First-principles data

formula & space group & case & functional & remark & result \\
\hline
CuAg7 (100) surface & Cmmm & t_film = 11.7 Å & LDA & - & calculated band gap 0.00 eV \\
PtCo4Ti & F-43m & cobalt-site iridium (Ir_{Co}), 1 out of 16 & r²SCAN & doubtful & density of states within about 0.4 eV of the Fermi level 0.990 states/eV per atom; spin polarisation near the Fermi level -57.94 %; net spin moment of the cell 24.78 μB; largest spin moment on one atom 1.925 μB \\
monoclinic As2Te3 & - & arsenic-site scandium (Sc_{As}) (6-fold site), 1 out of 12 & r²SCAN+D3(BJ) & - & lattice constant a 14.61 Å; lattice constant b 4.027 Å; lattice constant c 10.03 Å; mean distance from the doped site to its 6 nearest neighbours 2.912 Å; change in volume per atom 0.522 % \\
Ir3Si (101) surface & I4/mcm & t_film = 10.9 Å & HSE & - & work function 5.08 eV \\
Rh3Ir3Sc2B4 & P2/m & rhodium-site palladium (Pd_{Rh}) (site 1 of 3), 1 out of 6 & SevenNet-0 (machine-learned potential) & - & substitution energy 0.21 eV \\
B$_5$N$_2$P$_2$As & I-4m2 & Zn substituting for B (next to 2 N), 1 in 25 & r²SCAN & - & substitution energy 0.39 eV \\
AlGaBaTe4 & P4/nbm & - & PET-OMat-S (machine-learned potential) & - & bulk modulus 19 GPa \\
Cu2Sr3BaSi4O14 & Cm & - & HSE & - & transverse speed of sound in a polycrystal 3.265 km/s; elastic Debye temperature 447.3 K \\